DFT results

thermal Ir ALD (Ir(C2H4)2(acac) + O2) on Ir(111), doses: 10 Pa for 2 s then 100 Pa for 10 s, with 5 s purges, acac: acetylacetonate by a mean-field microkinetic model on r²SCAN+rVV10//rev-vdW-DF2 (worse than guessing on published processes) (remark: this model missed its lab check; the model has no sink for the precursor's carbon, so any that stays limits growth; self-limited growth, with solid C favoured) → net Ir gain per ALD cycle at a substrate temperature of 200 °C 1.4 atoms/nm²